formula & space group & system & functional & remark & result \\
\hline
MoSSe & P$\bar{6}$m2 & neutral vacancy on the sulfur sublattice, 24 atoms per supercell, pure elements as reference & optB88-vdW & doubtful: it includes the strain energy of another functional's geometry & ΔE$_{f}$ 3.3 eV \\
RuPd$_{2}$NiGe$_{2}$ & P$\bar{4}$m2 & - & PET-OMat-S (machine-learned potential) & - & ΔE$_{f}$ -0.3 eV per atom \\
Al2O3 & R-3 & (11-20) surface, 7.3 Å film & DFT-LDA & - & VBM depth below vacuum 7.6 eV \\
indium nitride(11$\bar{2}$0) surface & - & 3.5 Å thick layer & GGA-PBE & doubtful: it includes the strain energy of another functional's geometry & surface formation energy 1.2 J/m2 \\
Ga$_{2}$AlN$_{2}$As & P3m1 & neutral vacancy on the arsenic sublattice, 24 atoms per supercell, pure elements as reference & r²SCAN & doubtful: it includes the strain energy of another functional's geometry & ΔE$_{f}$ -1.0 eV \\
wurtzite-derived magnesium germanium nitride(010) surface & - & 13.2 Å thick layer & GGA-PBEsol & - & VBM depth below vacuum 5.5 eV \\
ThNiIn & P$\bar{6}$2m & nickel-site platinum (next to 3 In and 6 Th), with 11.1% platinum & rVV10 & - & density of states N(E) averaged over approximately E$_{F}$ ± 0.4 eV 0.642 states/eV per atom \\
Ru$_{2}$Rh(001) surface & Cmcm & 8.5 Å thick layer & optB88-vdW & - & work function φ 5.4 eV \\
Ta3Nb2VN6 & P321 & - & PET-OMAD-S (machine-learned potential) & - & average volume per atom 11 Å3/atom \\
HfCoNiSi$_{2}$ & C2/m & - & GGA-PBEsol & - & density of states N(E) averaged over approximately E$_{F}$ ± 0.2 eV 0.666 states/eV per atom \\
Zr$_{3}$WRu$_{2}$Si$_{3}$(010) surface & Amm2 & 5.9 Å thick layer & GGA-PBE & - & work function φ 3.9 eV \\
TaWO$_{4}$ & Cmmm & - & r²SCAN & - & lattice parameter a 7.025 Å; b 7.062 Å; c lattice constant 2.768 Å; ρ 10.37 g/cm^3; average distance from each atom to its closest neighbor 1.995 Å; separation of the closest pair of atoms 1.979 Å \\
LiErO$_{2}$(001) surface & I4$_{1}$/amd & 7.8 Å thick layer & HSE & - & highest spin magnetic moment among all atomic sites 2.970 μ_B \\
ZrNBr & Pmmn & sheet, 2 layers & DFT-LDA & - & hole effective mass m$_{h}$* harmonically averaged over directions 0.449 mₑ \\
ScGe$_{2}$SbTe$_{5}$ & P3m1 & neutral scandium antisite on the germanium site (site 2 of 2), 36 atoms per supercell, pure elements as reference & MACE-MPA-0 (machine-learned potential) & doubtful: it includes the strain energy of another functional's geometry & ΔE$_{f}$ -2.0 eV \\
cesium zirconium iodide(111) surface & Fm$\bar{3}$m & 13.3 Å thick layer & GGA-PBEsol & - & average distance from each atom to its closest neighbor 3.095 Å; film thickness measured between the outermost atomic centers 9.980 Å; separation of the closest pair of atoms 2.834 Å \\
RuIrCo(100) surface & Imm2 & 4.0 Å thick layer & GGA-PBE & - & work function φ 4.5 eV \\
AgAl(11$\bar{2}$0) surface & P$\bar{6}$m2 & 5.8 Å thick layer & revPBE+D3(BJ) & doubtful: it includes the strain energy of another functional's geometry & surface formation energy 1.7 J/m2 \\
SrFe$_{2}$P$_{4}$O$_{14}$ & P$\bar{1}$ & iron-site germanium (site 2 of 2), substitution level 1/4 & r²SCAN+rVV10 & not the ground state & net spin magnetization integrated over the cell 14 μ_B; highest spin magnetic moment among all atomic sites 3.962 μ_B \\
NaPt$_{2}$Se$_{3}$ & P6$_{3}$mc & neutral vacancy on the selenium sublattice (site 1 of 2), supercell of 24 atoms & revTPSS & - & calculated highest occupied to lowest unoccupied eigenvalue gap 0.000 eV \\
ordered Sc$_{0.25}$Ga$_{0.5}$Al$_{0.25}$N & Cm & - & GGA-PBE & - & B$_{0}$ 208 GPa \\
Hg3AsSe3SI & P63mc & - & GLLB-SC & - & calculated band gap 2.2 eV \\
ordered W$_{0.5}$Mo$_{0.5}$Se$_{0.5}$Te$_{1.5}$ & P3m1 & neutral lithium in an interstitial position, supercell of 24 atoms & HSE & - & calculated largest energy gap near the Fermi level 0.685 eV; calculated highest occupied to lowest unoccupied eigenvalue gap 0.000 eV; net spin magnetization integrated over the cell 1 μ_B; highest spin magnetic moment among all atomic sites 0.462 μ_B \\
silver subfluoride (Ag$_{2}$F) & P$\bar{3}$m1 & neutral vacancy on the silver sublattice, 27-atom supercell, F-rich conditions & SevenNet-l3i5 (machine-learned potential) & - & ΔE$_{f}$ -0.5 eV \\